DFT results

According to HSE06+D3, chlorine monofluoride (P2_1/c) (P = 1.5 GPa) has a longest distance from Cl to its first shell of neighbours of 1.626 Å. According to HSE06+D3, B2ClBr5 (Pm) (at 8 GPa) has a longest distance from Cl to its first shell of neighbours of 1.716 Å and a change in volume of -37.15 %.